Simulation summary

* Ba2LiOsO6 (Fm-3m), neutral Li vacancy, 40-atom cell: r²SCAN+rVV10 D(E) averaged from about 0.4 eV below to about 0.4 eV above EF 0.469 states/eV per atom